{"formula": "InGa6As7", "sg": "I-4m2", "case": "neutral As vacancy (site 2 of 4), 28-atom cell, from the pure elements", "xc": "GGA-PBEsol", "formation energy [eV]": 2.88}
{"formula": "Zr2Cu2GeSiAs2", "sg": "P-4m2", "case": "neutral zirconium vacancy, 32-atom host supercell, chemical potentials taken from the elemental phases", "xc": "SOGGA11", "remark": "doubtful: it includes the strain energy of another functional's geometry", "formation energy [eV]": 4.44}
{"formula": "RuCo2Ni", "sg": "P3m1", "case": "neutral ruthenium-on-cobalt antisite (next to 9 Co and 3 Ru), 36-atom host supercell, chemical potentials taken from the elemental phases", "xc": "GGA-PBEsol", "formation energy [eV]": 0.07}
{"formula": "Sc2Ag3", "sg": "I4/mmm", "case": "neutral Sc vacancy, 25-atom cell, Sc-rich", "xc": "GGA-PBEsol", "formation energy [eV]": 2.33}
{"formula": "AcOH", "sg": "R-3m", "case": "neutral Ac vacancy, 24-atom cell, from the pure elements", "xc": "GGA-PBEsol", "formation energy [eV]": 11.42}
{"formula": "HfTiCr4", "sg": "F-43m", "case": "neutral hafnium-on-chromium antisite, 24-atom host supercell, chemical potentials taken from the elemental phases", "xc": "WC", "remark": "doubtful: it includes the strain energy of another functional's geometry", "formation energy [eV]": 1.41}
{"formula": "Pb6SSe4Te", "sg": "P1", "case": "neutral tellurium-on-selenium antisite (site 4 of 4), 36-atom host supercell, chemical potentials taken from the elemental phases", "xc": "HSE", "remark": "doubtful: it includes the strain energy of another functional's geometry", "formation energy [eV]": 0.50}
{"formula": "La3PtSi3", "sg": "P-1", "case": "neutral Pt interstitial, 28-atom cell, from the pure elements", "xc": "GGA-PBEsol", "formation energy [eV]": 0.31}
{"formula": "SrCaMgPAs", "sg": "Cmc21", "case": "neutral calcium vacancy, 60-atom host supercell, chemical potentials taken from the elemental phases", "xc": "GGA-PBEsol", "formation energy [eV]": 4.26}
{"formula": "Sc2Se", "sg": "P-3m1", "case": "neutral Sc interstitial, 27-atom cell, Se-rich", "xc": "PET-OMat-S (machine-learned potential)", "remark": "doubtful: a label or description may not fit the structure that was computed", "formation energy [eV]": 3.35}
{"formula": "Hf3ZrS4Se4", "sg": "P2/m", "case": "neutral selenium vacancy (next to 1 Hf and 2 Zr), 24-atom host supercell, chemical potentials taken from the elemental phases", "xc": "rVV10", "formation energy [eV]": 3.38}
{"formula": "ZrPt6Zn5", "sg": "C2/m", "case": "neutral zirconium-on-platinum antisite (next to 4 Pt, 7 Zn and 1 Zr), 36-atom host supercell, chemical potentials taken from the elemental phases", "xc": "r²SCAN", "formation energy [eV]": 1.02}
{"formula": "TiMo2TaSi4", "sg": "Pmm2", "case": "neutral Si vacancy (next to 4 Mo, 6 Si, 1 Ta and 1 Ti), 32-atom cell, from the pure elements", "xc": "MS-B86bl", "remark": "doubtful: it includes the strain energy of another functional's geometry", "formation energy [eV]": 2.36}
{"formula": "InAlAsSb", "sg": "P3m1", "case": "neutral Al vacancy, 36-atom cell, from the pure elements", "xc": "GGA-PBEsol", "remark": "doubtful", "formation energy [eV]": 2.44}
{"formula": "MnFe3Ni4", "sg": "P2/m", "case": "neutral manganese-on-nickel antisite (next to 8 Fe and 4 Ni), 32-atom host supercell, chemical potentials taken from the elemental phases", "xc": "r²SCAN", "formation energy [eV]": 0.73}
{"formula": "cubic perovskite potassium vanadium trifluoride", "case": "neutral fluorine vacancy, 40-atom host supercell, chemical potentials taken from the elemental phases", "xc": "vdW-DF-cx", "remark": "not the ground state; doubtful: it includes the strain energy of another functional's geometry", "formation energy [eV]": 6.08}
{"formula": "Zr2PtNiGe4", "sg": "Pm", "case": "neutral platinum vacancy, 32-atom host supercell, chemical potentials taken from the elemental phases", "xc": "DFT-LDA", "remark": "doubtful: it includes the strain energy of another functional's geometry", "formation energy [eV]": 1.84}
{"formula": "BaAuAgGe2", "sg": "I-4m2", "case": "neutral Au vacancy, 25-atom cell, from the pure elements", "xc": "r²SCAN+SOC", "remark": "doubtful: it includes the strain energy of another functional's geometry", "formation energy [eV]": 1.09}
{"formula": "La2CoGe2", "sg": "C2/m", "case": "neutral lanthanum vacancy (8-fold site), 30-atom host supercell, chemical potentials taken from the elemental phases", "xc": "BEEF-vdW", "remark": "doubtful: it includes the strain energy of another functional's geometry", "formation energy [eV]": 2.89}
{"formula": "CaAg4Al8Si", "sg": "P4mm", "case": "neutral silicon-on-silver antisite (site 2 of 4), 28-atom host supercell, chemical potentials taken from the elemental phases", "xc": "GGA-PBEsol", "formation energy [eV]": 0.25}
{"formula": "TaNb3V2C3", "sg": "P3m1", "case": "neutral vanadium vacancy (site 1 of 2), 36-atom host supercell, chemical potentials taken from the elemental phases", "xc": "r²SCAN+SOC", "remark": "doubtful: it includes the strain energy of another functional's geometry", "formation energy [eV]": 4.41}
{"formula": "NiPS", "sg": "Pca21", "case": "neutral nickel vacancy, 24-atom host supercell, chemical potentials taken from the elemental phases", "xc": "r²SCAN", "formation energy [eV]": 2.32}
{"formula": "V11Mo", "sg": "Immm", "case": "neutral vanadium vacancy (site 1 of 5), Mo-rich limit, 24-atom supercell", "xc": "HSE", "remark": "doubtful: it includes the strain energy of another functional's geometry", "formation energy [eV]": 2.90}
{"formula": "HfTiSe4", "sg": "Imma", "case": "neutral interstitial fluorine atom, 24-atom host supercell, chemical potentials taken from the elemental phases", "xc": "optB88-vdW", "remark": "doubtful: it includes the strain energy of another functional's geometry", "formation energy [eV]": -0.63}